At the r²SCAN+D3(BJ)-ATM level, TiAlO3 [R-3, rhombohedral] (+1% biaxial strain in the (0001) plane) shows a volume of 10 Å³ per atom.